Simulation summary

SevenNet-0 (machine-learned potential) run on LaPt3Zn2 (P6/mmm) finished: compression modulus = 153 GPa
HSE06 run on ScGaZnO4 (R3m), on the lattice of InGaZnO4 finished: computed smallest direct gap = 4.045 eV